According to BEEF-vdW, Fe₂CoNi₄ (I4/mmm, tetragonal) has a net moment of 1.33 μB per atom.

At the EAM (force field) level, a (110) slab of Pt₃Pd₂ (I4/mmm, tetragonal) (film 7.8 angstroms in thickness) shows a surface energy of 2.06 J/m².

At the MACE-MPA-0 (machine-learned potential) level, La₃Cu₂Sn₂ (Immm, orthorhombic) shows an energy of formation of -0.54 eV per atom.

According to r²SCAN+D3(BJ)-ATM, Bi substituting for Sn in Ag2HgSnS4 (Pmn21) (1 in 4) (remark: doubtful: it includes the strain energy of another functional's geometry) has a substitution energy of 1.53 eV.

According to SG4, the neutral Si vacancy (site 4 of 7) in GeSi₇C₇Sn (Cm, monoclinic) (48-atom host supercell) has a density of states within about 0.4 eV of the Fermi level of 0.107 states/eV per atom.

According to r²SCAN+D3(BJ), a neutral Cl-on-Br antisite defect (site 1 of 2) in SbBrCl₃ (P1, triclinic) (30-atom host supercell) has a mean outward shift of the defect site's first shell of neighbours of 0.006 Å and a largest shift of a host atom of 0.075 Å.

According to r²SCAN, an O atom occupying a N lattice site (site 1 of 4) in ordered Sc₀.₈₇₅Al₀.₁₂₅N (Pmmm, orthorhombic) (substituted fraction x = 1/16) has a theoretical widest gap near the Fermi level of 0.573 eV and a theoretical gap between filled and empty levels of 0.000 eV.

At the GGA-PBEsol level, Ni substituting for Pd in Pd4Ag3Cu (C2/m) (1 in 16) shows a substitution energy of 0.64 eV.